| crystal | symmetry | system | theory | remark | result |
|---|---|---|---|---|---|
| MgO | Fm-3m | Ge on Mg's site, charge +2 | HSE06 | - | interatomic separation r(Ge-O) for the 6 O atoms closest to Ge 1.94 Å; force constant k of the Ge–O stretch (6 nearest O atoms) 4.6 eV/Å² |
| gas-phase reaction ZrCpMe3 → ZrCpMe2 + Me | - | - | ωB97M-V//PBE0-D3(BJ) | not checked against measurements | bond dissociation energy at 298 K (as an enthalpy) 304.2 kJ mol⁻¹; reaction Gibbs free energy at 298 K and 1 bar 258 kJ mol⁻¹; reaction Gibbs free energy at 500 K and 1 bar 227 kJ mol⁻¹; reaction Gibbs free energy at 700 K and 1 bar 196 kJ mol⁻¹ |
| low-density amorphous InGaZnO4 (4.75 g/cm³) | - | Ga atom (bonded to 4 O at 1.81 to 1.90 Å) (the higher in coupling of 2 such), melt-quench model no. 1, without defects | r²SCAN | such values missed their lab check; a learned potential made the glass; the sign means little, as η is near 1 | ⁷¹Ga quadrupole coupling constant (C_Q) 17.9 MHz; electric field gradient asymmetry parameter 0.90 |
| HNMe2 adsorbed on hydroxylated monoclinic HfO2(001), with 7.6 bridging OH per nm² | - | associative (non-dissociative) adsorption at 0.95 nm⁻² | RPBE-D3//r²SCAN+rVV10 | not checked against measurements | adsorption energy E_ads (negative = exothermic) -0.93 eV |
| Mo grown pseudomorphically on Re(0001) | - | - | r²SCAN+rVV10 | this method missed its lab check on wetting | wetting energy per atom for monolayer 1 (relative to unstrained bulk metal, negative if wetting is favorable) 0.30 eV; energy cost per atom of growing monolayer 2 from strain-free bulk metal 0.36 eV; energy cost per atom of growing monolayer 3 from strain-free bulk metal 0.40 eV; γ(1 ML/substrate) − γ(bare substrate), with μ_metal = E_bulk 0.74 J/m²; Eb(1 ML) = (E_slab + N E_atom − EML/slab)/N 5.68 eV; E_buried − E_overlayer per film atom, for the first monolayer under the top substrate layer 0.29 eV |
| gas-phase dissociative ionization e⁻ + GeMe(OMe) → GeMe⁺ + OCH3 + 2 e⁻ | - | - | CCSD(T)//ωB97X-D3(BJ) | not checked against measurements | thermodynamic threshold (T = 0 K) 10.95 eV |
| gaseous TiF2(OH)2 | - | - | PBE0-D3(BJ) | - | dipole moment 3.20 D; HOMO energy level -10.03 eV; theoretical ε_LUMO − ε_HOMO 8.04 eV; ZPE correction to the electronic energy 78.7 kJ mol⁻¹; S° at T = 298 K 363 J/(mol K); harmonic wavenumber of the strongest infrared band 806 cm^-1 |
| gas-phase ligand exchange AlH(CH3)2 + AlH(CH3)2 → AlH2(CH3) + Al(CH3)3 | - | - | CCSD(T)//ωB97X-D3(BJ) | not checked against measurements | enthalpy change of the reaction at 298 K 0.1 kJ mol⁻¹ |